Computed values

S7SeVW3 [Pm, #6] by GFN1-xTB (tight binding) (remark: doubtful: it relaxed to a cell whose proportions differ from the given one's by over 8%) → density of states within about 0.4 eV of the Fermi level 0.457 states/eV per atom
Ta4V3 [P6/mmm, #191], neutral point defect Va_Ta (15-fold site), 28-atom cell by DFT-PBEsol → density of states within about 0.4 eV of the Fermi level 1.135 states/eV per atom